Calculated properties

Formula	Symmetry	Method	Remark	Formation energy referenced to the Cmmm phases of Pb2Sn2SeTe3 and Pb2Sn2SeS3 [meV per atom]
Sn4Pb4Se2Te3S3	C2/m	PBEsol	doubtful: the cell and its end members may not have kept one structure	19.66